First-principles data

We ran rev-vdW-DF2 on CH3CH(CH3)OH on CO-precovered Ir(111) (7.8 CO/nm²) (1.03 nm² surface supercell) (remark: the layer rearranges into a higher form than its reference, and a lower one may exist) and found that its shortest bond from adsorbate O to surface Ir is 2.31 Å, its longest C-C bond length within the adsorbate is 1.52 Å and its C-O bond length within the adsorbate is 1.48 Å. When O2 adsorbed on bare IrO2(110) (coverage 0.83 per nm², intact) is calculated with vdW-DF2 (remark: the thin slab distorts), the shortest bond from adsorbate O to surface Ir is 2.04 Å.